{"compound": "Ni2O3", "space_group": "Ia-3", "method": "HISS", "remark": "doubtful: the run may have ended in a false, metastable or unconverged electronic or spin state", "calculated band gap [eV]": 0.00}